zincblende AlN(1 1 0) slab, film 15.5 angstroms in thickness; HSE06@PBE; conduction band minimum below the vacuum level 2.50 eV [experiment: AlN (wurtzite, P63mc): electron affinity = 1.9 eV (298 K)]
GaAl4P5(1 0 0) slab (I-4), film 4.4 angstroms in thickness; PBEsol+D3(BJ); conduction band minimum below the vacuum level 5.05 eV